When substitutional Cu on the Si sublattice at the Σ5 (310)/[001] STGB in fluorite NiSi2 (one Si atom replaced by solute per 0.92 nm² of GB, 2.1 Å from the boundary plane) is calculated with DFT (r2SCAN) (remark: not checked against measurements), the solute segregation energy, referenced to a substitutional site in bulk NiSi2 (negative values favour segregation) is 0.40 eV.